Computed values

Calculations on monoclinic La6AsP3Se2 (space group C2/m) with r²SCAN+rVV10 (remark: metallic, and in good metals electrons carry most of the heat) yield a bulk/shear modulus ratio of 1.71, a vl of 4.90 km s⁻¹, a S-wave velocity VS of 2.81 km s⁻¹, an average elastic wave velocity vm of 3.12 km s⁻¹, a Debye temperature TD of 306 K and a theoretical minimum κL of 0.63 W/mK.
Calculations on tetragonal NbRh5Ge (space group P4/mmm) with DFT-r2SCAN (remark: metallic, and in good metals electrons carry most of the heat) yield a bulk/shear modulus ratio of 2.07, a vl of 5.95 km s⁻¹, a S-wave velocity VS of 3.22 km s⁻¹, an average elastic wave velocity vm of 3.60 km s⁻¹, a Debye temperature TD of 435 K and a theoretical minimum κL of 1.1 W/mK.